Relaxed structures from a DFT study of these cases:
- a C dangling bond (backed by three Si) with added O near the interface of SiO2 on the polar faces of 4H-SiC
- a C dangling bond (backed by three Si) near the interface of SiO2 on the polar faces of 4H-SiC

They can include metastable forms and reference structures, such as a clean host or a free molecule. Learned potentials proposed many of the starting structures, and made any amorphous part.

A periodic cell (C91H7O64Si120, charge -1), relaxed in r2SCAN:
282
Lattice="11.0972 0 0 -0.4268 11.089 0 -0.8096 0.6209 25.9901" pbc="T T T"
C 4.072 4.652 0.495
C 3.186 7.646 0.611
C 7.97 1.06 0.734
C 4.946 1.655 0.653
C 0.981 5.31 0.706
C 6.171 6.881 0.704
C 8.293 9.052 0.711
C 10.855 0.152 0.778
C 1.892 2.403 0.763
C 10.01 3.081 0.779
C 7.041 3.905 0.794
C 9.151 6.051 0.816
C 5.318 9.836 0.789
C 2.349 10.596 0.763
C 0.203 8.38 0.879
Si 2.748 5.873 1.144
Si 3.632 2.918 1.228
Si 6.607 2.194 1.349
Si 5.748 5.147 1.291
Si -0.225 6.657 1.262
Si 7.873 7.334 1.344
Si 4.887 8.101 1.325
Si 1.918 8.85 1.331
Si 7.05 10.339 1.27
Si 1.471 0.682 1.38
Si 0.606 3.607 1.375
Si 8.741 4.334 1.423
Si 9.988 9.543 1.402
Si 4.051 11.066 1.365
Si 9.64 1.398 1.491
C 2.752 5.856 3.111
C 6.599 2.16 3.242
C 3.625 2.912 3.163
C 5.731 5.125 3.197
C -0.236 6.56 3.242
C 7.882 7.33 3.233
C 4.883 8.086 3.215
C 1.911 8.823 3.231
C 7.041 10.325 3.197
C 4.043 11.049 3.247
C 1.476 0.683 3.265
C 9.604 1.403 3.334
C 0.62 3.618 3.261
C 8.733 4.352 3.291
C 10.004 9.545 3.282
Si 5.314 3.4 3.838
Si 2.34 4.141 3.808
Si 4.445 6.354 3.812
Si 1.47 7.076 3.809
Si 6.6 8.58 3.83
Si 6.176 0.439 3.861
Si 3.19 1.192 3.853
Si 0.214 1.91 3.916
Si 8.301 2.64 3.9
Si 10.448 4.865 3.88
Si 7.445 5.605 3.852
Si 9.602 7.799 3.863
Si 3.608 9.317 3.861
Si 0.626 10.039 3.876
Si 8.732 10.766 3.904
C 5.316 3.391 5.747
C 2.345 4.135 5.731
C 4.455 6.353 5.726
C 1.492 7.082 5.732
C 6.594 8.575 5.738
C 6.173 0.426 5.76
C 3.188 1.184 5.763
C 0.203 1.906 5.798
C 8.298 2.636 5.784
C 10.445 4.854 5.774
C 7.444 5.606 5.751
C 9.589 7.815 5.766
C 3.612 9.313 5.763
C 0.627 10.04 5.779
C 8.725 10.767 5.789
Si 1.484 0.677 6.402
Si 9.582 1.404 6.391
Si 6.587 2.146 6.381
Si 3.614 2.905 6.382
Si 0.641 3.639 6.378
Si 8.732 4.37 6.371
Si 5.732 5.122 6.358
Si 2.76 5.857 6.37
Si -0.214 6.586 6.361
Si 7.872 7.338 6.358
Si 4.888 8.076 6.367
Si 1.909 8.803 6.38
Si 10.014 9.538 6.393
Si 7.018 10.287 6.396
Si 4.039 11.035 6.389
C 5.728 5.122 8.249
C -0.21 6.591 8.249
C 7.866 7.342 8.243
C 1.482 0.68 8.298
C 9.58 1.401 8.268
C 6.583 2.136 8.269
C 3.615 2.896 8.29
C 0.647 3.637 8.264
C 8.733 4.367 8.257
C 2.761 5.852 8.28
C 4.889 8.073 8.27
C 1.909 8.805 8.281
C 10.014 9.544 8.287
C 7.016 10.289 8.294
C 4.037 11.03 8.293
Si 6.995 3.869 8.843
Si 9.166 6.124 8.83
Si 7.877 0.927 8.921
Si 4.884 1.661 8.942
Si 1.912 2.411 8.927
Si 10.042 3.117 8.856
Si 4.035 4.619 8.918
Si 1.055 5.357 8.91
Si 6.167 6.841 8.89
Si 3.19 7.575 8.916
Si 0.2 8.309 8.902
Si 8.3 9.055 8.907
Si 5.311 9.793 8.925
Si 2.333 10.531 8.917
Si -0.661 11.274 8.912
C 10.053 3.104 10.722
C 6.986 3.857 10.698
C 9.164 6.128 10.685
C 7.88 0.931 10.837
C 1.909 2.417 10.839
C 4.039 4.618 10.832
C 1.053 5.351 10.827
C 6.168 6.838 10.794
C 3.194 7.576 10.829
C 0.195 8.304 10.8
C 8.298 9.054 10.807
C 5.311 9.792 10.835
C 2.328 10.532 10.812
C -0.666 11.282 10.81
C 4.881 1.659 10.877
Si 8.734 4.363 11.113
Si 1.474 0.683 11.419
Si 5.772 5.101 11.399
Si -0.256 6.569 11.405
Si 7.884 7.307 11.398
Si 1.898 8.807 11.427
Si 10.015 9.55 11.407
Si 9.589 1.433 11.462
Si 6.607 2.172 11.46
Si 3.602 2.909 11.507
Si 0.606 3.63 11.464
Si 2.765 5.852 11.462
Si 4.903 8.068 11.471
Si 7.022 10.287 11.451
Si 4.022 11.006 11.487
C 8.739 4.345 12.84
C 1.477 0.683 13.28
C 5.816 5.087 13.284
C -0.284 6.54 13.312
C 7.902 7.277 13.299
C 1.879 8.803 13.306
C 10.017 9.565 13.281
C 7.022 10.286 13.344
C 9.585 1.458 13.448
C 6.62 2.183 13.398
C 0.566 3.632 13.422
C 2.784 5.865 13.372
C 4.92 8.061 13.419
C 4.02 10.987 13.413
C 3.583 2.927 13.476
Si 7.637 5.445 13.814
Si 8.356 2.885 13.898
Si 10.196 4.8 13.866
Si 4.554 6.305 13.937
Si 1.421 7.079 13.909
Si 9.597 7.821 13.863
Si 0.619 10.051 13.9
Si 8.73 10.782 13.949
Si 6.169 0.433 13.977
Si 3.163 1.153 13.978
Si 0.227 1.88 14.008
Si 5.348 3.418 13.976
Si 6.663 8.532 13.978
Si 3.557 9.222 14.046
Si 2.247 4.201 14.053
C 8.721 4.413 15.166
H 1.261 7.154 15.356
O 9.539 7.95 15.496
O 0.671 10.216 15.549
O 6.053 0.435 15.595
O 2.957 1.031 15.612
O 5.509 3.628 15.611
O 4.789 6.168 15.569
O 6.988 8.566 15.614
O 8.734 10.521 15.583
O 0.431 1.665 15.672
O 1.992 4.485 15.671
O 3.329 8.946 15.666
Si 1.531 0.548 16.242
Si 8.486 9.009 16.151
H 8.702 4.453 16.252
Si 5.183 4.917 16.537
H 10.385 1.752 17.103
Si 2.394 5.133 17.111
O 2.441 6.75 17.108
Si 3.08 8.245 17.126
Si 6.215 0.743 17.158
O 7.436 1.784 17.329
O 3.875 4.57 17.422
O 6.272 5.285 17.667
O 8.756 8.947 17.718
O 4.873 1.44 17.759
O 4.544 8.174 17.797
O 1.218 11.498 17.842
O 6.083 10.398 17.87
O 10.001 1.513 17.958
O 2.092 9.105 18.078
O 1.488 4.576 18.327
Si 8.595 2.139 18.403
O 8.715 3.761 18.536
Si 5.58 9.063 18.648
O 8.943 6.463 18.71
Si 8.393 7.973 18.956
Si 1.473 10.319 18.959
O 6.779 8.061 19.059
Si 4.543 2.209 19.154
O 2.982 2.6 19.275
Si 5.878 5.033 19.264
O 5.483 3.477 19.408
Si 8.699 5.062 19.507
Si 1.867 3.7 19.657
H 4.826 5.927 19.736
O 0.062 9.999 19.664
O 8.147 1.426 19.784
O 4.849 9.559 19.985
O 7.22 5.222 20.149
O 0.512 2.989 20.187
O 2.502 10.665 20.182
O 4.956 1.165 20.306
O 9.057 8.561 20.288
O 9.791 4.848 20.667
Si 4.055 10.764 20.69
Si -1 9.666 20.844
O 2.424 4.652 20.869
Si 8.662 1.139 21.289
Si -0.52 3.58 21.313
O 9.243 10.959 21.308
O 9.523 2.443 21.724
O 0.991 6.659 21.757
O -0.225 9.01 22.097
O 7.341 0.911 22.213
Si 1.641 5.235 22.18
O 4.519 10.659 22.234
O 0.429 4.172 22.5
Si 0.19 7.622 22.805
Si 5.627 11.501 23.092
O 9.949 6.802 23.246
O 2.556 5.48 23.488
O 5.227 1.551 23.85
O 8.906 4.4 24.001
O 1.28 7.879 23.967
O 4.167 3.712 24.232
O 9.798 2.034 24.329
O 5.087 6.018 24.302
O 4.004 8.246 24.278
O 6.747 8.236 24.304
O 2.405 10.142 24.333
O 8.709 10.432 24.322
O 6.168 10.618 24.312
O 0.021 11.251 24.348
O 2.636 1.61 24.369
Si 9.561 5.847 24.49
Si 3.701 5.184 24.603
Si 4.093 2.218 24.762
Si 5.365 7.53 24.829
Si 2.487 8.583 24.753
Si 7.364 9.674 24.851
Si 1.519 11.341 24.914
Si 9.656 11.634 24.908
Si 8.82 3.132 25.029
O 7.46 2.151 25.321
O -0.107 5.598 25.28
O 8.31 6.406 25.372
H 0.997 3.032 25.658
H 6.288 4.52 25.691
O -0.896 8.198 25.686
H 4.477 10.469 25.687

A periodic cell (C91H7O64Si120, net moment 1 μB), relaxed in r2SCAN:
282
Lattice="11.0972 0 0 -0.4268 11.089 0 -0.8096 0.6209 25.9901" pbc="T T T"
C 4.061 4.646 0.492
C 4.935 1.643 0.647
C 3.182 7.633 0.599
C 7.963 1.057 0.724
C 0.973 5.326 0.719
C 6.169 6.873 0.692
C 8.274 9.044 0.686
C 2.318 10.57 0.746
C 10.852 0.114 0.759
C 1.884 2.394 0.754
C 10.011 3.072 0.782
C 7.036 3.904 0.775
C 9.182 6.076 0.804
C 0.184 8.321 0.761
C 5.303 9.829 0.779
Si 3.628 2.909 1.225
Si 2.76 5.868 1.157
Si 6.598 2.188 1.343
Si 5.739 5.143 1.283
Si 7.856 7.337 1.342
Si 4.885 8.095 1.318
Si 1.935 8.824 1.346
Si 7.032 10.337 1.258
Si 1.459 0.668 1.373
Si 0.604 3.592 1.379
Si 8.735 4.326 1.403
Si 9.944 9.52 1.402
Si 4.034 11.054 1.356
Si 9.633 1.377 1.486
Si -0.241 6.565 1.456
C 2.752 5.855 3.117
C 6.596 2.162 3.232
C 3.62 2.909 3.157
C 5.729 5.122 3.188
C 7.878 7.331 3.227
C 4.879 8.082 3.208
C 1.908 8.815 3.233
C 7.035 10.323 3.185
C 4.034 11.046 3.237
C 1.469 0.679 3.255
C 9.602 1.4 3.324
C 0.619 3.622 3.258
C 8.735 4.365 3.27
C -0.224 6.587 3.294
C 9.998 9.535 3.272
Si 5.31 3.397 3.837
Si 2.343 4.136 3.816
Si 4.45 6.351 3.818
Si 1.503 7.082 3.849
Si 6.591 8.582 3.83
Si 6.17 0.439 3.856
Si 3.185 1.189 3.853
Si 0.21 1.905 3.917
Si 8.297 2.64 3.891
Si 10.443 4.848 3.896
Si 7.436 5.606 3.852
Si 9.576 7.818 3.894
Si 3.612 9.317 3.865
Si 0.622 10.039 3.879
Si 8.722 10.767 3.902
C 5.313 3.389 5.741
C 2.343 4.134 5.73
C 7.441 5.606 5.745
C 4.454 6.352 5.725
C 1.493 7.082 5.745
C 6.59 8.574 5.733
C 6.169 0.426 5.751
C 3.184 1.181 5.757
C 0.2 1.906 5.792
C 8.296 2.64 5.771
C 10.443 4.859 5.771
C 9.584 7.816 5.773
C 3.609 9.312 5.759
C 0.622 10.038 5.774
C 8.722 10.766 5.781
Si 1.482 0.678 6.404
Si 9.579 1.405 6.39
Si 6.585 2.146 6.379
Si 3.613 2.901 6.386
Si 0.641 3.636 6.383
Si 8.726 4.37 6.375
Si 5.729 5.12 6.361
Si 2.763 5.852 6.382
Si -0.216 6.588 6.375
Si 7.863 7.336 6.366
Si 4.885 8.075 6.371
Si 1.908 8.807 6.39
Si 10.01 9.542 6.401
Si 7.013 10.287 6.397
Si 4.037 11.035 6.391
C 5.726 5.12 8.245
C 7.861 7.341 8.242
C 1.479 0.678 8.294
C 9.577 1.4 8.262
C 6.581 2.135 8.262
C 3.613 2.894 8.286
C 0.644 3.636 8.261
C 8.73 4.366 8.252
C 2.759 5.85 8.281
C -0.213 6.59 8.25
C 4.887 8.072 8.267
C 1.907 8.805 8.281
C 10.011 9.544 8.285
C 7.013 10.288 8.289
C 4.034 11.029 8.288
Si 6.992 3.866 8.844
Si 9.161 6.122 8.834
Si 7.873 0.926 8.921
Si 4.882 1.66 8.943
Si 1.91 2.409 8.929
Si 10.039 3.115 8.857
Si 4.033 4.616 8.922
Si 1.053 5.354 8.916
Si 6.163 6.839 8.894
Si 3.188 7.574 8.921
Si 0.198 8.309 8.907
Si 8.296 9.054 8.909
Si 5.308 9.792 8.926
Si 2.331 10.531 8.92
Si -0.665 11.275 8.914
C 10.049 3.101 10.718
C 6.983 3.855 10.695
C 9.161 6.125 10.683
C 7.877 0.928 10.832
C 1.906 2.415 10.835
C 4.037 4.616 10.83
C 1.05 5.349 10.825
C 6.165 6.836 10.792
C 3.192 7.574 10.827
C 0.192 8.302 10.798
C 8.295 9.051 10.804
C 5.308 9.79 10.832
C 2.325 10.53 10.808
C -0.669 11.28 10.806
C 4.879 1.656 10.873
Si 8.73 4.36 11.115
Si 1.471 0.681 11.419
Si 5.77 5.098 11.401
Si -0.259 6.567 11.408
Si 7.88 7.305 11.4
Si 1.895 8.805 11.428
Si 10.012 9.549 11.408
Si 9.585 1.431 11.464
Si 6.604 2.169 11.461
Si 3.6 2.907 11.508
Si 0.602 3.628 11.465
Si 2.763 5.85 11.464
Si 4.9 8.066 11.473
Si 7.019 10.285 11.451
Si 4.02 11.003 11.487
C 8.736 4.342 12.839
C 1.475 0.681 13.275
C 5.813 5.084 13.282
C -0.287 6.538 13.31
C 7.899 7.275 13.296
C 1.876 8.8 13.303
C 10.014 9.562 13.278
C 7.02 10.282 13.339
C 9.582 1.455 13.444
C 6.617 2.179 13.395
C 0.562 3.629 13.417
C 2.781 5.863 13.37
C 4.917 8.057 13.417
C 4.017 10.983 13.409
C 3.581 2.924 13.47
Si 7.634 5.442 13.814
Si 8.353 2.883 13.898
Si 10.193 4.797 13.866
Si 4.551 6.301 13.937
Si 1.419 7.077 13.909
Si 9.594 7.819 13.863
Si 0.616 10.049 13.897
Si 8.727 10.779 13.948
Si 6.166 0.428 13.974
Si 3.161 1.15 13.973
Si 0.224 1.877 14.005
Si 5.345 3.415 13.975
Si 6.66 8.529 13.978
Si 3.554 9.218 14.045
Si 2.244 4.198 14.051
C 8.717 4.411 15.165
H 1.257 7.153 15.356
O 9.536 7.948 15.494
O 0.669 10.215 15.544
O 6.052 0.42 15.589
O 2.956 1.03 15.605
O 5.506 3.623 15.608
O 4.785 6.162 15.568
O 6.985 8.563 15.611
O 8.731 10.518 15.582
O 0.428 1.664 15.666
O 1.985 4.479 15.666
O 3.326 8.936 15.662
Si 1.529 0.547 16.234
Si 8.483 9.006 16.151
H 8.697 4.451 16.251
Si 5.176 4.91 16.536
H 10.39 1.744 17.101
Si 2.386 5.124 17.108
O 2.432 6.74 17.107
Si 3.076 8.235 17.121
Si 6.215 0.729 17.153
O 7.439 1.768 17.319
O 3.867 4.561 17.418
O 4.875 1.434 17.746
O 6.263 5.275 17.669
O 8.748 8.941 17.719
O 4.538 8.161 17.794
O 1.218 11.499 17.833
O 6.076 10.387 17.871
O 10.003 1.507 17.956
O 2.086 9.099 18.067
O 1.48 4.56 18.323
Si 8.594 2.131 18.391
O 8.707 3.752 18.523
Si 5.573 9.051 18.646
O 8.935 6.454 18.707
Si 1.465 10.315 18.941
Si 8.386 7.963 18.953
Si 4.537 2.196 19.141
O 6.774 8.053 19.063
O 2.97 2.567 19.253
Si 5.866 5.024 19.263
O 5.463 3.47 19.411
Si 8.687 5.051 19.495
Si 1.861 3.667 19.639
O 0.047 10.001 19.634
H 4.819 5.922 19.738
O 8.146 1.423 19.777
O 4.837 9.542 19.984
O 7.211 5.207 20.147
O 0.502 2.966 20.181
O 2.486 10.655 20.173
O 4.951 1.149 20.293
O 9.056 8.548 20.288
O 9.778 4.831 20.659
Si 4.038 10.751 20.673
Si -1.001 9.663 20.819
O 2.432 4.599 20.862
Si 8.655 1.127 21.279
Si -0.531 3.563 21.296
O 9.24 10.948 21.306
O 9.513 2.431 21.735
O 1.021 6.634 21.697
O -0.192 9.009 22.061
O 7.331 0.892 22.205
Si 1.643 5.205 22.15
O 4.489 10.655 22.226
O 0.411 4.169 22.49
Si 0.235 7.612 22.732
Si 5.601 11.5 23.066
O 9.993 6.8 23.201
O 2.543 5.451 23.474
O 5.218 1.563 23.826
O 1.316 7.829 23.914
O 8.856 4.467 24.068
O 4.174 3.713 24.248
O 9.798 2.083 24.34
O 5.071 6.025 24.294
O 6.727 8.249 24.278
O 4 8.265 24.276
O 2.362 10.129 24.312
O 8.639 10.505 24.277
O 6.11 10.624 24.312
O -0.003 11.295 24.309
O 2.628 1.606 24.372
Si 9.591 5.892 24.461
Si 3.688 5.182 24.588
Si 2.474 8.575 24.728
Si 4.088 2.211 24.751
Si 5.353 7.539 24.81
Si 7.327 9.697 24.817
Si 1.491 11.337 24.888
Si 9.631 11.659 24.873
Si 8.801 3.152 25.038
O 7.451 2.16 25.316
O -0.094 5.698 25.291
O 8.476 6.668 25.354
O -0.725 8.765 25.435
H 0.991 3.025 25.648
H 6.267 4.513 25.67
H 4.462 10.46 25.676

A periodic cell (C91H7O64Si120, charge +1), relaxed in r2SCAN:
282
Lattice="11.0972 0 0 -0.4268 11.089 0 -0.8096 0.6209 25.9901" pbc="T T T"
O 0.036 7.555 0.14
C 4.056 4.635 0.488
C 4.938 1.64 0.631
C 3.163 7.622 0.612
C 7.958 1.028 0.723
C 1.897 2.361 0.741
C 0.985 5.21 0.692
C 6.157 6.855 0.688
C 8.276 9.017 0.699
C 10.856 0.147 0.756
C 10.001 3.041 0.758
C 7.01 3.868 0.763
C 9.11 5.986 0.775
C 5.305 9.811 0.774
C 2.364 10.61 0.751
C 0.26 8.597 0.855
Si 3.631 2.898 1.222
Si 2.75 5.841 1.159
Si 6.59 2.163 1.34
Si 5.73 5.122 1.283
Si 7.845 7.306 1.343
Si 4.887 8.078 1.323
Si 7.025 10.317 1.269
Si 1.474 0.667 1.383
Si 0.603 3.516 1.37
Si 8.698 4.261 1.394
Si 10.798 6.324 1.383
Si 2.041 8.902 1.371
Si 9.892 9.612 1.429
Si 4.068 11.067 1.362
Si 9.617 1.379 1.491
C 3.621 2.899 3.149
C 2.75 5.841 3.106
C 6.595 2.149 3.227
C 0.617 3.604 3.243
C 5.727 5.11 3.182
C -0.221 6.601 3.201
C 7.875 7.315 3.218
C 4.88 8.072 3.206
C 1.916 8.821 3.237
C 7.034 10.312 3.187
C 4.043 11.042 3.237
C 1.472 0.674 3.255
C 9.599 1.393 3.324
C 8.729 4.346 3.256
C 9.995 9.541 3.281
Si 5.31 3.386 3.839
Si 2.343 4.123 3.813
Si 4.45 6.34 3.818
Si 1.507 7.075 3.822
Si 6.592 8.571 3.835
Si 6.174 0.433 3.867
Si 3.191 1.184 3.858
Si 0.207 1.895 3.923
Si 8.293 2.629 3.898
Si 10.44 4.833 3.873
Si 7.433 5.591 3.851
Si 9.57 7.811 3.87
Si 3.63 9.316 3.876
Si 0.624 10.043 3.891
Si 8.711 10.769 3.917
C 5.313 3.382 5.736
C 2.343 4.127 5.72
C 10.445 4.861 5.744
C 7.441 5.598 5.736
C 4.453 6.345 5.717
C 1.488 7.077 5.717
C 9.588 7.808 5.748
C 6.592 8.567 5.729
C 6.172 0.42 5.753
C 3.185 1.176 5.755
C 0.2 1.901 5.79
C 8.297 2.634 5.769
C 3.612 9.307 5.758
C 0.623 10.035 5.771
C 8.722 10.761 5.784
Si 1.484 0.675 6.409
Si 9.579 1.401 6.396
Si 6.585 2.141 6.384
Si 3.614 2.896 6.387
Si 0.642 3.634 6.377
Si 8.726 4.366 6.37
Si 5.728 5.112 6.361
Si 2.761 5.847 6.374
Si -0.215 6.585 6.366
Si 7.866 7.328 6.361
Si 4.887 8.066 6.374
Si 1.909 8.8 6.387
Si 10.011 9.534 6.4
Si 7.013 10.28 6.404
Si 4.039 11.032 6.397
C 8.734 4.364 8.241
C 5.727 5.117 8.239
C -0.211 6.587 8.237
C 7.865 7.337 8.232
C 1.479 0.675 8.29
C 9.577 1.397 8.26
C 6.581 2.132 8.26
C 3.613 2.891 8.281
C 0.643 3.635 8.251
C 2.758 5.848 8.269
C 4.888 8.068 8.263
C 1.908 8.8 8.272
C 10.012 9.539 8.277
C 7.014 10.284 8.287
C 4.035 11.026 8.286
Si 6.994 3.864 8.841
Si 9.164 6.119 8.829
Si 7.874 0.923 8.924
Si 4.882 1.658 8.945
Si 1.91 2.408 8.928
Si 10.04 3.113 8.855
Si 4.034 4.614 8.919
Si 1.053 5.352 8.912
Si 6.166 6.836 8.892
Si 3.189 7.57 8.919
Si 0.199 8.305 8.904
Si 8.297 9.05 8.909
Si 5.309 9.788 8.929
Si 2.332 10.527 8.92
Si -0.664 11.271 8.914
C 10.051 3.101 10.713
C 6.986 3.854 10.689
C 9.163 6.125 10.675
C 7.878 0.927 10.829
C 1.907 2.415 10.83
C 4.038 4.615 10.823
C 1.052 5.348 10.819
C 6.167 6.835 10.786
C 3.193 7.573 10.821
C 0.194 8.3 10.791
C 8.296 9.05 10.8
C 5.309 9.789 10.828
C 2.327 10.528 10.804
C -0.668 11.279 10.801
C 4.88 1.656 10.869
Si 8.733 4.36 11.113
Si 1.472 0.68 11.417
Si 5.771 5.098 11.398
Si -0.257 6.566 11.406
Si 7.882 7.304 11.398
Si 1.897 8.804 11.427
Si 10.014 9.547 11.406
Si 9.587 1.431 11.463
Si 6.606 2.169 11.46
Si 3.6 2.907 11.507
Si 0.604 3.628 11.464
Si 2.764 5.849 11.462
Si 4.902 8.065 11.472
Si 7.021 10.284 11.45
Si 4.021 11.003 11.487
C 8.738 4.343 12.835
C 1.477 0.682 13.272
C 5.815 5.084 13.277
C -0.285 6.539 13.306
C 7.901 7.275 13.293
C 1.878 8.801 13.299
C 10.016 9.563 13.273
C 7.021 10.284 13.336
C 9.584 1.457 13.438
C 6.619 2.18 13.39
C 0.565 3.631 13.415
C 2.782 5.863 13.366
C 4.919 8.058 13.412
C 4.019 10.984 13.405
C 3.582 2.925 13.466
Si 7.636 5.443 13.811
Si 8.355 2.884 13.895
Si 10.195 4.798 13.864
Si 4.553 6.302 13.934
Si 1.42 7.077 13.907
Si 9.596 7.82 13.861
Si 0.618 10.05 13.897
Si 8.729 10.782 13.942
Si 6.167 0.431 13.974
Si 3.163 1.151 13.972
Si 0.226 1.878 14.003
Si 5.347 3.416 13.972
Si 6.662 8.531 13.976
Si 3.556 9.219 14.043
Si 2.246 4.199 14.051
C 8.719 4.412 15.161
H 1.258 7.152 15.354
O 9.538 7.953 15.491
O 0.672 10.218 15.543
O 6.05 0.435 15.588
O 2.958 1.032 15.603
O 5.509 3.625 15.604
O 4.79 6.165 15.563
O 6.989 8.569 15.608
O 8.734 10.526 15.574
O 0.431 1.665 15.664
O 1.992 4.482 15.666
O 3.326 8.943 15.658
Si 8.487 9.015 16.145
Si 1.532 0.55 16.234
H 8.699 4.453 16.247
Si 5.183 4.914 16.533
H 10.398 1.75 17.105
Si 2.396 5.132 17.106
O 2.438 6.748 17.102
Si 3.077 8.244 17.119
Si 6.216 0.745 17.152
O 7.437 1.789 17.315
O 3.876 4.567 17.419
O 6.275 5.28 17.662
O 8.757 8.963 17.712
O 4.877 1.443 17.76
O 4.54 8.175 17.791
O 1.222 11.508 17.835
O 6.083 10.402 17.867
O 10.004 1.515 17.957
O 2.088 9.106 18.07
O 1.494 4.576 18.33
Si 8.597 2.15 18.381
O 8.726 3.77 18.521
Si 5.58 9.062 18.636
O 8.952 6.478 18.698
Si 8.39 7.982 18.941
Si 1.476 10.325 18.944
O 6.779 8.06 19.048
Si 4.555 2.212 19.154
O 2.991 2.596 19.289
Si 5.882 5.037 19.258
O 5.489 3.48 19.417
Si 8.701 5.074 19.483
Si 1.877 3.697 19.651
H 4.83 5.931 19.733
O 0.063 10.014 19.655
O 8.144 1.446 19.772
O 4.857 9.553 19.983
O 7.228 5.229 20.14
O 0.523 2.991 20.197
O 2.503 10.665 20.175
O 4.966 1.164 20.31
O 9.046 8.578 20.281
O 9.796 4.867 20.65
Si 4.056 10.761 20.67
Si 10.085 9.689 20.813
O 2.425 4.652 20.877
Si 8.664 1.162 21.267
Si -0.524 3.596 21.289
O 9.245 10.98 21.314
O 9.517 2.467 21.726
O 1.02 6.69 21.753
O -0.245 9.03 22.086
O 7.353 0.926 22.215
Si 1.636 5.244 22.166
O 4.516 10.655 22.228
O 0.401 4.21 22.5
Si 0.178 7.639 22.756
Si 5.623 11.512 23.055
O 9.945 6.807 23.228
O 2.524 5.512 23.501
O 5.227 1.556 23.838
O 8.858 4.391 24.024
O 1.163 7.917 24.022
O 4.121 3.703 24.212
O 2.62 1.599 24.35
O 9.784 2.005 24.304
O 5.085 5.986 24.301
O 3.95 8.184 24.267
O 6.699 8.235 24.288
O 2.416 10.125 24.341
O 8.728 10.353 24.35
O 6.168 10.645 24.302
Si 9.561 5.821 24.436
O 0.015 11.196 24.369
Si 3.678 5.178 24.583
Si 4.082 2.208 24.732
Si 2.449 8.561 24.74
Si 5.332 7.505 24.807
Si 7.322 9.666 24.826
Si 1.526 11.329 24.892
Si 9.643 11.61 24.879
Si 8.799 3.09 25.01
O 7.451 2.112 25.315
O -0.118 5.624 25.268
O 8.402 6.552 25.33
H 1 2.991 25.637
H 6.248 4.482 25.659
H 4.468 10.451 25.671
